* Os4Pd5 (space group I4/mmm): AM05 electronic density of states near the Fermi level (within about 0.2 eV) 1.115 states/eV per atom
* SnSeHBr (space group R3m): DFT (LDA) frequency of the lowest Γ-point optical mode (negative values denote imaginary frequencies) 32.22 cm^-1
* thortveitite (scandium pyrosilicate) (space group C2/m): HISS+SOC calculated E_g 7.40 eV
* TeAsBr (space group P3m1), on the lattice of TeAsI: r2SCAN+D3(BJ) (remark: doubtful: two programs disagree under rev-vdW-DF2) CBM effective mass 0.24 m_0